Calculated properties

crystal	space group	case	functional	remark	result
RbCs2Bi	Fm-3m	-	PET-OMAD-S (machine-learned potential)	-	lowest optical phonon at the zone centre (negative if imaginary) 32.66 cm⁻¹
HfSc2B6	P6/mmm	-	MACE-MPA-0 (machine-learned potential)	-	lowest optical phonon at the zone centre (negative if imaginary) 188.7 cm⁻¹
tetragonal Mg$_{2}$CdHgSe$_{4}$	I$\bar{4}$, no. 82	-	SevenNet-0 (machine-learned potential)	-	lowest optical phonon at the zone centre (negative if imaginary) 39.17 cm⁻¹
trigonal BaSr$_{2}$MgSi$_{2}$O$_{8}$	P$\bar{3}$m1, no. 164	-	DFT (r2SCAN)	-	lowest optical phonon at the zone centre (negative if imaginary) 72.72 cm⁻¹
cubic AgICl$_{6}$	Fm$\bar{3}$m, no. 225	-	DFT-PBEsol	-	lowest optical phonon at the zone centre (negative if imaginary) -40.96 cm⁻¹
Mg2HgZn5Se8	P3m1	+3% uniaxial strain along [11-20]	SevenNet-0 (machine-learned potential)	-	lowest optical phonon at the zone centre (negative if imaginary) 15.83 cm⁻¹
tetragonal Co$_{2}$Pt$_{2}$IrAl	P4mm, no. 99	with the lattice vectors of Co$_{2}$Pt$_{2}$NiAl	MACE-MPA-0 (machine-learned potential)	-	lowest optical phonon at the zone centre (negative if imaginary) 80.03 cm⁻¹
rhombohedral CdAs$_{2}$PbO$_{6}$	R3, no. 146	-	DFT-PBEsol	-	lowest optical phonon at the zone centre (negative if imaginary) 58.48 cm⁻¹; mean electronic relative permittivity 4.849; long-wavelength refractive index (mean over directions) 2.202
tetragonal HfTiNbCu	P4mm, no. 99	-	hybrid DFT (HSE06)	-	lowest optical phonon at the zone centre (negative if imaginary) 111.4 cm⁻¹
Ni2CuSn	I4/mmm	+2% biaxial strain in the (001) plane	DFT-PBEsol	-	lowest optical phonon at the zone centre (negative if imaginary) 153.7 cm⁻¹
rhombohedral CuAl$_{4}$	R$\bar{3}$m, no. 166	-	EAM (force field)	-	lowest optical phonon at the zone centre (negative if imaginary) 72.30 cm⁻¹
YInN2	Pmn21	-	PET-MAD-S 1.6 (machine-learned potential)	-	lowest optical phonon at the zone centre (negative if imaginary) 88.55 cm⁻¹
Mo2PdTe3Se3	R3	-	rVV10	doubtful	lowest optical phonon at the zone centre (negative if imaginary) -77.70 cm⁻¹
trigonal Zr$_{6}$C$_{2}$B	P$\bar{3}$1m, no. 162	-	MACE-MPA-0 (machine-learned potential)	-	lowest optical phonon at the zone centre (negative if imaginary) 112.6 cm⁻¹
CsLi2TeI	I4mm	-	PET-OMAD-S (machine-learned potential)	-	lowest optical phonon at the zone centre (negative if imaginary) 46.53 cm⁻¹
cubic ZrNbAl$_{4}$	F$\bar{4}$3m, no. 216	-0.5% biaxial strain parallel to (001)	hybrid DFT (HSE06)	-	lowest optical phonon at the zone centre (negative if imaginary) 142.6 cm⁻¹